First-principles data

dissociative electron attachment to gas-phase LaCl2I yielding LaClI⁻ + Cl by PBE0-D3(BJ)//ωB97X-D3(BJ) (remark: not checked against measurements) => thermochemical threshold at 0 K 4.02 eV
gas-phase ion-pair formation e⁻ + RhCp(C2H4)(CO) → Rh(C2H4)(CO)⁺ + Cp⁻ + e⁻ by r²SCAN-D4//ωB97X-D3(BJ) (remark: not checked against measurements; a ground state's spin is unsure) => thermochemical threshold at 0 K 9.20 eV
H-atom loss on electron ionization of gaseous IrHCl3 (products: IrCl3⁺ + H + 2 e⁻) by CCSD(T)//ωB97X-D3(BJ) (remark: not checked against measurements; a ground state's spin is unsure) => thermochemical threshold at 0 K 12.08 eV
gas-phase dissociative electron attachment e⁻ + SiMe3(iBu) → SiMe3 + iBu⁻ by PBE0-D3(BJ)//ωB97X-D3(BJ) (remark: not checked against measurements) => thermochemical threshold at 0 K 3.67 eV
dissociative electron attachment to gas-phase SiClBr3 yielding SiClBr2⁻ + Br by ωB97M-V//ωB97X-D3(BJ) (remark: not checked against measurements) => thermochemical threshold at 0 K 0.65 eV
the gas-phase dissociative ionization e⁻ + HfCp(NMe2)3 → HfCp(NMe2)2 + NMe2⁺ + 2 e⁻ by PBE0-D3(BJ)//ωB97X-D3(BJ) (remark: not checked against measurements; a ground state's spin is unsure; the ion is taken intact, though it has a lower isomer) => thermochemical threshold at 0 K 12.42 eV
electron-impact ion-pair formation from gas-phase NClBr giving NCl⁺ and Br⁻ by ωB97M-V//ωB97X-D3(BJ) (remark: not checked against measurements) => thermochemical threshold at 0 K 8.94 eV
gas-phase dissociative electron attachment e⁻ + TiCp2Cl2 → TiCpCl2 + Cp⁻ by B2GP-PLYP-D3(BJ)//ωB97X-D3(BJ) (remark: not checked against measurements) => thermochemical threshold at 0 K 1.02 eV
dissociative electron attachment to gas-phase SiF2ClI yielding SiFClI⁻ + F by ωB97M-V//ωB97X-D3(BJ) (remark: not checked against measurements) => thermochemical threshold at 0 K 3.52 eV
gas-phase reaction e + RuF(OH) → OH⁺ + RuF + 2e by r²SCAN-D4//ωB97X-D3(BJ) (remark: not checked against measurements) => thermochemical threshold at 0 K 17.27 eV
the gas-phase ion-pair formation e⁻ + LuF3 → LuF2⁺ + F⁻ + e⁻ by PBE0-D3(BJ)//ωB97X-D3(BJ) (remark: not checked against measurements) => thermochemical threshold at 0 K 10.08 eV
O-atom loss on electron ionization of gaseous OsO3F (products: OsO2F⁺ + O + 2 e⁻) by PBE0-D3(BJ)//ωB97X-D3(BJ) (remark: not checked against measurements) => thermochemical threshold at 0 K 14.11 eV